First-principles data

At the B2GP-PLYP-D3(BJ)//ωB97X-D3(BJ) level, the gas-phase dissociative electron attachment e⁻ + RhCp(cod) → Rh(cod)⁻ + Cp (cod: 1,5-cyclooctadiene) (remark: not checked against measurements; a ground state's spin is unsure) shows a thermochemical threshold energy at 0 K of 4.01 eV.